Calculated properties

PET-OMAD-S (machine-learned potential) gives stannite-type Ag₂ZnSnS₄ ((110) in-plane biaxial strain of +1%) an energy relative to the unstrained cell of 1.453 meV/atom and a mean in-plane stress, positive in tension of 1.019 GPa. DFT-PBEsol gives Rh₄Bi₄Se₃S (R3) (+0.8% [112̄0] uniaxial strain) an energy relative to the unstrained cell of 0.585 meV/atom and a uniaxial stress, positive in tension of 1.156 GPa. r2SCAN+rVV10 predicts that CsCdTlCl₆ (P312) ((0001) in-plane biaxial strain of -1.5%) has an energy relative to the unstrained cell of 1.351 meV/atom and a mean in-plane stress, positive in tension of -0.422 GPa. DFT-PBEsol gives KNaBa₂Br₆ (R3) (ε_biax = +1.5% in the (0001) plane, all other strains zero) an energy relative to the unstrained cell of 1.962 meV/atom and a mean in-plane stress, positive in tension of 0.529 GPa. PET-OMAD-S (machine-learned potential) gives BaAg₂SiSe₄ (I4̄2m) ((001) in-plane biaxial strain of +0.5%) an energy relative to the unstrained cell of 0.295 meV/atom and a mean in-plane stress, positive in tension of 0.373 GPa. SevenNet-0 (machine-learned potential) predicts that Hf₂V₃Co (R3̄m) (+2% [112̄0] uniaxial strain) has an energy relative to the unstrained cell of 1.268 meV/atom and a uniaxial stress, positive in tension of 1.282 GPa. DFT (LDA) gives orthorhombic CsPbBr₃ (-0.8% [001] uniaxial strain) an energy relative to the unstrained cell of 0.179 meV/atom and a uniaxial stress, positive in tension of -0.212 GPa. DFT-PBEsol predicts that zinc-blende BeTe ((111) in-plane biaxial strain of +0.5%) has an energy relative to the unstrained cell of 0.351 meV/atom and a mean in-plane stress, positive in tension of 0.712 GPa. DFT-PBEsol predicts that Zn4SSe3 (I-42m) (-1% uniaxial strain along [001]) has an energy relative to the unstrained cell of 0.342 meV/atom and a uniaxial stress, positive in tension of -0.502 GPa. DFT (LDA) predicts that ZrTiTe₄ (P2/m) ((100) in-plane biaxial strain of -1.2%) has an energy relative to the unstrained cell of 2.638 meV/atom and a mean in-plane stress, positive in tension of -1.254 GPa. DFT (r2SCAN) predicts that LaLu3N2Se2F2 (Cm) (+1% biaxial strain in the (010) plane, other dimensions held) has an energy relative to the unstrained cell of 1.862 meV/atom and a mean in-plane stress, positive in tension of 1.531 GPa. rigid-ion Morse (force field) predicts that SrAl₄O₇ (C2/c) (-1% [010] uniaxial strain) has an energy relative to the unstrained cell of 0.511 meV/atom and a uniaxial stress, positive in tension of -1.313 GPa. TM gives InTe (Fm3̄m) ((111) in-plane biaxial strain of +2.4%) (remark: doubtful) an energy relative to the unstrained cell of 4.974 meV/atom. DFT-PBEsol gives Cu2HgGeS2Te2 (C2) (-1% biaxial strain in the (010) plane) an energy relative to the unstrained cell of 0.992 meV/atom and a mean in-plane stress, positive in tension of -0.694 GPa. DFT (r2SCAN) gives CdIn2SiO6 (R3) (+2.25% biaxial strain in the (0001) plane) an energy relative to the unstrained cell of 14.25 meV/atom and a mean in-plane stress, positive in tension of 8.690 GPa. DFT (r2SCAN) predicts that MgAlIn₂ (I4̄m2) ((001) in-plane biaxial strain of -1.5%) (remark: doubtful) has an energy relative to the unstrained cell of 2.751 meV/atom. MS-B86bl gives FrLiHgS₂ (I4̄m2) (applied [110]–[001] shear of +0.75%) an energy relative to the unstrained cell of -0.006 meV/atom and a shear stress of 0.055 GPa. PET-OMat-S (machine-learned potential) predicts that MgTe (F4̄3m) ((001) in-plane biaxial strain of -0.8%) has an energy relative to the unstrained cell of 0.318 meV/atom and a mean in-plane stress, positive in tension of -0.201 GPa. PET-OMAD-S (machine-learned potential) gives A15 V3Ge (Pm-3n) (-1.5% uniaxial strain along [001], other dimensions held) an energy relative to the unstrained cell of 2.642 meV/atom and a uniaxial stress, positive in tension of -4.470 GPa. DFT (r2SCAN) predicts that zinc-blende MgSe (F4̄3m) ((110) in-plane biaxial strain of -2.25%) has an energy relative to the unstrained cell of 6.978 meV/atom and a mean in-plane stress, positive in tension of -1.830 GPa. r2SCAN+D3(BJ) gives SiP (R3m) (under uniaxial strain of +3% in the [11̄00] direction, other dimensions fixed) an energy relative to the unstrained cell of 10.42 meV/atom and a uniaxial stress, positive in tension of 5.414 GPa. DFT-PBEsol gives BaAl2O4 (P6322) (+3.6% shear strain between [1-100] and [0001]) an energy relative to the unstrained cell of 0.634 meV/atom and a shear stress of 0.588 GPa. DFT (r2SCAN) gives zinc-blende SiGe (+0.5% [110] uniaxial strain) an energy relative to the unstrained cell of 0.229 meV/atom and a uniaxial stress, positive in tension of 0.790 GPa. PET-OMat-S (machine-learned potential) gives Ag₃Ga (Pm3̄m) (ε_biax = +1.6% in the (111) plane, all other strains zero) an energy relative to the unstrained cell of 4.717 meV/atom and a mean in-plane stress, positive in tension of 2.345 GPa.